With r²SCAN, we obtain for MgTiCuIn in P4mm, tetragonal a field gradient's asymmetry (Cu) of 0.00, a quadrupole coupling size (Cu) of 9.67 MHz, a highest NQR line (Cu) of 4.83 MHz, a field gradient Vzz (In) of -5.81 ×10²¹ V/m², a field gradient's asymmetry (In) of 0.00 and a quadrupole coupling size (In) of 109 MHz.